Simulation summary

| Formula | Space group | Case | Method | Remark | Result |
|---|---|---|---|---|---|
| Hf3ZnGa3 | C2/m, No. 12 | (100) slab, 9.5 Å slab | PET-OMat-S (machine-learned potential) | - | specific surface energy 1.6 J/m2 |
| MgH4O2At2 | C2/m | N substituting for O, 1 in 8 | DFT-r2SCAN | - | theoretical largest spacing between adjacent energy levels near the Fermi level 2.106 eV; theoretical energy gap between occupied and unoccupied states 1.041 eV |
| BaAg2Sn2 | I4/mmm, No. 139 | (100) slab, 7.2 Å slab | PET-MAD-S 1.6 (machine-learned potential) | - | specific surface energy 0.8 J/m2 |
| Fe3Co4Pt | I4/mmm, No. 139 | Pt(Co) (q = 0) center, periodic cell with 32 atoms | DFT-PBEsol | - | largest displacement of a host atom 0.128 Å |
| Cr4BiSe8 | R-3m, No. 166 | - | DFT-r2SCAN | - | mean density of states in a window of roughly ±0.4 eV centred on E_F 0.352 states/eV per atom; spin polarization around the Fermi energy 75.42 %; max. atomic spin moment m_s 3.240 μB |
| HfPtGe | P-62m, No. 189 | - | DFT-r2SCAN | - | mean atomic volume 17 Å³ per atom |
| TiNb3Co7Cu | R3m, No. 160 | Ag(Cu) center, 1-in-4 replacement | r2SCAN+rVV10 | - | mean density of states in a window of roughly ±0.4 eV centred on E_F 1.272 states/eV per atom |
| La2BiTe | R-3m | - | BLYP | - | mean density of states in a window of roughly ±0.4 eV centred on E_F 0.537 states/eV per atom |
| TeO2 | P212121 | Ni substituting for Te, 25% Ni | PBEsol+DMFT | - | largest screened d-shell local moment in the paramagnetic phase 1.842 μB; instantaneous d-shell moment (maximum over sites) 1.889 μB |
| ordered Ba0.5Sr0.25Ca0.25Te | P2/m, No. 10 | Sb(Te) center (next to 3 Ba, 2 Ca and 1 Sr), 1-in-16 replacement | DFT-r2SCAN | - | lattice constant a 8.379 Å; unit-cell edge length b 4.825 Å; unit cell dimension c 8.291 Å; ⟨d_NN⟩ (dopant site, 6-fold coordination) 3.433 Å; per-atom volume change ΔV/V_0 0.211 % |
| H8CdC4N6S4 | P-1, No. 2 | V(C) (q = 0) center (2-fold site), periodic cell with 46 atoms | r2SCAN+D3(BJ) | - | average outward breathing displacement of the defect's nearest neighbours -0.080 Å; largest displacement of a host atom 1.175 Å |
| BaGa4O7 | C2/c, No. 15 | F(O) center (site 3 of 4), 1-in-14 replacement | r2SCAN+D4 | doubtful: it includes the strain energy of another functional's geometry | substitution energy 1.2 eV |
| C15 TiCo2 | Fd-3m | Nb substituting for Ti, 1 in 8 | DFT-PBEsol | - | mean density of states in a window of roughly ±0.4 eV centred on E_F 1.405 states/eV per atom |
| cubic perovskite SrFeO3 | Pm-3m | La substituting for Sr, 1 in 7 | DFT-r2SCAN | doubtful | substitution energy -2.8 eV |
| HCdOF | - | slab model of the (010) surface, thickness ≈ 11 Å, indices referred to the ordered cell | DFT-r2SCAN | - | theoretical direct gap E_g,dir 2.767 eV |
| PbMn2O6 | P-31m, No. 162 | - | DFT-HSE06 | not the ground state | net magnetic moment μ 0.7 Bohr magnetons per atom |